First-principles data

Compound & Symmetry & Case & Theory & Remark & Result & experiment \\
\hline
orthorhombic Cd$_2$Mg$_2$CsAs$_3$ & Pmmm & neutral As self-interstitial, pure-element reservoirs, 32-atom supercell & HSE06 & doubtful: it includes the strain energy of another functional's geometry & energy of formation 2.2 eV & - \\
trigonal In$_4$NP$_3$(11-20) surface & P3m1 & 10.0-Å-thick slab & HSE06 & - & computed E$_g$ (direct) 1.238 eV & - \\
rhombohedral CdRb$_4$P$_2$ & R-3m & - & PBEsol+D3(BJ) & - & elastic tensor component C$_{33}$ 42.01 GPa; elastic tensor component C$_{44}$ 6.85 GPa; Poisson's ratio (Voigt–Reuss–Hill average) 0.308; longitudinal acoustic velocity (polycrystalline average) 3.153 km s⁻¹; transverse acoustic velocity v$_T$ in polycrystalline form 1.660 km s⁻¹; Debye temperature Θ$_D$ from the average sound velocity 166.3 K & - \\
rhombohedral NiRh$_3$Mg$_4$ & R-3m & neutral missing Mg atom (next to 3 Ni and 5 Rh), pure-element reservoirs, 32-atom supercell & GGA-PBEsol & - & energy of formation 3.3 eV & - \\
Fe2CrCSn & P4/mmm & Mn substituting for Cr, 25% Mn & GGA-PBEsol & - & DOS within ~0.4 eV of E$_F$ 0.932 states/eV per atom; spin polarisation near the Fermi level -23.30 %; cell spin magnetic moment 11.71 μB; maximum local spin moment 1.538 μB & - \\
MnPtSe4 & C2/m & sheet, 1 layer & LDA & not the ground state & CBM depth below vacuum 5.4 eV & - \\
MgZnSi2O6 & C2/c & - & SevenNet-l3i5 (machine-learned potential) & - & bulk modulus B$_0$ 87 GPa & - \\
orthorhombic CuPSe & Pnma & - & PET-OMat-S (machine-learned potential) & - & bulk modulus B$_0$ 70 GPa & - \\
triclinic Ba$_2$Se$_3$S & P1 & P-for-Se substitution (site 2 of 3), substituted fraction x = 1/18 & HSE06 & - & computed maximum gap around the Fermi energy 1.248 eV; computed HOMO-LUMO energy gap ΔE$_{HL}$ 1.248 eV; cell spin magnetic moment 1 μB; maximum local spin moment 0.305 μB & - \\
tetragonal NbTaSr$_2$N$_2$O$_4$ & I4 & - & r²SCAN & - & effective mass of electrons 0.58 mₑ & - \\
rhombohedral SnY$_8$Sb$_3$Te$_4$ & R-3m & neutral missing Sb atom, pure-element reservoirs, 32-atom supercell & GGA-PBEsol & - & energy of formation 3.5 eV & - \\
orthorhombic SnVS$_4$(110) surface & Imma & 4.9-Å-thick slab & r2SCAN+rVV10 & - & electron work function 5.5 eV & - \\
Pt$_4$Rh & - & thin (110)-oriented layer, roughly 9 Å in thickness, corresponding to a {210} face of the cubic parent & HLE17 & - & DOS within ~0.2 eV of E$_F$ 1.741 states/eV per atom & - \\
orthorhombic Pb$_2$SeTe(100) surface & Pmn2$_1$ & 11.1-Å-thick slab & LDA & doubtful: it includes the strain energy of another functional's geometry & surface energy per unit area 0.5 J m-2 & - \\
orthorhombic PdK$_2$O$_2$ & Cmc2$_1$ & Na-for-K substitution (18-fold site), substituted fraction x = 1/12 & HSE06 & - & computed maximum gap around the Fermi energy 3.276 eV; computed HOMO-LUMO energy gap ΔE$_{HL}$ 3.276 eV & - \\
Au & Fm-3m & Ir substituting for Au, 1 in 27 & r2SCAN+SOC & doubtful & energy of substitution 1.1 eV & - \\
triclinic Sn$_3$In$_4$O$_{12}$ & P1 & - & r²SCAN & - & computed energy gap 1.7 eV & Sn3In4O12 (R-3): optical gap = 3.5 eV (rough estimate from transmission spectrum, degenerate n-type sputtered film, optical transmission) \\
orthorhombic Fe$_2$Zr$_4$As$_3$ & Amm2 & - & v2-sregTM & - & total magnetic moment per atom 0.4 μB/atom & - \\
tetragonal Al$_2$Ir$_3$Mo(110) surface & P4/mmm & 10.2-Å-thick slab & GGA-PBEsol & - & DOS within ~0.2 eV of E$_F$ 0.638 states/eV per atom & - \\
rhombohedral In$_4$NAs$_2$Sb & R3m & - & TM & - & DOS within ~0.4 eV of E$_F$ 0.123 states/eV per atom & - \\
monoclinic Y$_2$CaSr$_3$O$_6$ & Cm & - & HSE06 & - & volume 15 Å3/atom & - \\
monoclinic TiSiNbGe$_3$ & C2 & neutral Si-on-Nb antisite, supercell of 36 atoms & r²SCAN & - & DOS within ~0.4 eV of E$_F$ 0.359 states/eV per atom & - \\
Pd20Ag3Au & I4/mmm & - & r²SCAN & - & DOS within ~0.4 eV of E$_F$ 1.342 states/eV per atom; energy of mixing ΔE$_{mix}$ (reference states: Pd$_5$Au and Pd$_5$Ag, both in space group P4/mmm) -3.331 meV atom⁻¹ & - \\
orthorhombic Ti$_3$Si & Cmcm & As-for-Si substitution, substituted fraction x = 1/8 & r²SCAN & doubtful: the cells may differ in a second way, such as a distortion that only some of them made, so their differences needn't come from the stated change & a-axis lattice constant 6.045 Å; b-axis lattice constant 9.140 Å; lattice parameter c 4.501 Å; mean dopant–neighbour distance over the 12 closest atoms 2.824 Å; relative variation of the volume per atom 0.613 % & - \\